crystal  case  theory  remark  segregation energy from an interstitial site in bulk NiSi (negative if bound) (mean per solute atom) [eV]
Cl at the asymmetric 104° grain boundary (2 -3 5)/(-1 0 -1) in MnP-type NiSi  lowest arrangement found, 3.16 solute atoms per nm²  RPBE  not checked against measurements; the solute changed the boundary's structure; counted from an added atom in the bulk, though it's lower there on a host's site; a lower structure may exist  -4.17